DFT results

Q: What does r2SCAN+rVV10 give for Si2Cl6 adsorbed on a full inhibitor layer of aniline (bound by aniline → C6H6N* + ½ H2; 5.4 per nm²), less one molecule per cell, on clean copper (111) surface (1.48 nm² periodic slab model) (remark: not checked against measurements)?
A: The molecular adsorption energy (negative if bound) is -0.44 eV.

Task: estimate the r2SCAN+rVV10 result for MoO2Cl2 adsorbed on a full inhibitor layer of phenylphosphonic acid (bound by PhPO3H2 + OH* → PC6H6O3* + H2O; 3.4 per nm²) on amorphous SiO2 surface with an OH density of 4.1 nm⁻² (1.45 nm² periodic slab model) (remark: not checked against measurements; one patch of a glass that a learned potential made; the slab has a lower form).
Answer: molecular adsorption energy (negative if bound) -1.12 eV

Q: What does rev-vdW-DF2//r2SCAN+rVV10 give for MoCl5 adsorbed on a full inhibitor layer of 1,2-ethanedithiol (bound by ethanedithiol → C2H5S2* + ½ H2; 3.4 per nm²), less one molecule per cell, on TiN (100), bare (1.78 nm² periodic slab model) (remark: not checked against measurements; the reference layer relaxed to a lower form)?
A: The molecular adsorption energy (negative if bound) is -3.18 eV.

Q: What does optB88-vdW//r2SCAN+rVV10 give for H2O adsorbed on a full inhibitor layer of 1-hexyne (bound by BuCCH + OH* → C6H9* + H2O; 5.0 per nm²) on amorphous HfO2 with 6.7 OH per nm² (1.19 nm² cell) (remark: r2SCAN+rVV10 missed its lab check on layers' densities and losses; one patch of a glass that a learned potential made; the reference surface relaxed to a lower form)?
A: The molecular adsorption energy (negative if bound) is -0.89 eV.

Task: estimate the RPBE//r2SCAN+rVV10 result for H2 adsorbed on a full inhibitor layer of octylphosphonic acid (bound by OctPO3H2 → PC8H18O3* + ½ H2; 5.4 per nm²) on clean tungsten (110) surface (1.48 nm² periodic slab model) (remark: r2SCAN+rVV10 missed its lab check on layers' densities and losses).
Answer: molecular adsorption energy (negative if bound) 0.33 eV

Task: estimate the optB88-vdW//r2SCAN+rVV10 result for RuO4 adsorbed on a full inhibitor layer of 1-octanethiol (bound by OctSH → C8H17S* + ½ H2; 5.7 per nm²) on bare Ru(0001) (1.57 nm² cell) (remark: not checked against measurements; it binds more strongly between the inhibitors; the adsorbed precursor is ionized, so this holds only at about one per cell).
Answer: molecular adsorption energy (negative if bound) -0.78 eV

Q: What does r2SCAN+rVV10 give for tetrakis(dimethylamido)hafnium adsorbed on rutile SnO2(110) terminated by 4.7 terminal and 4.7 bridging OH groups per nm² (1.29 nm² periodic slab model) (remark: not checked against measurements; a lower, reacted state exists; an electron probably moves on adsorption; sensitive to the slab's thickness)?
A: The molecular adsorption energy (negative if bound) is -1.23 eV.

Task: estimate the r2SCAN+rVV10 result for MoCl5 adsorbed on β-Si3N4(0001) with 6.0 Cl and 6.0 NH per nm² (1.50 nm² cell) (remark: not checked against measurements).
Answer: molecular adsorption energy (negative if bound) -0.38 eV

Task: estimate the ωB97M-V//r2SCAN+rVV10 result for GaCl3 adsorbed on a full inhibitor layer of aniline (bound by aniline + OH* → C6H6N* + H2O; 4.5 per nm²) on amorphous Al2O3 surface with an OH density of 7.2 nm⁻² (1.11 nm² periodic slab model) (remark: not checked against measurements; one patch of a glass that a learned potential made; the slab has a lower form).
Answer: molecular adsorption energy (negative if bound) -0.57 eV